DFT results

| Crystal | Space group | Theory | Density of states N(E) averaged over approximately EF ± 0.2 eV [states/eV per atom] |
|---|---|---|---|
| Ti₃Pt | Pm3̄n | DFT-LDA | 1.278 |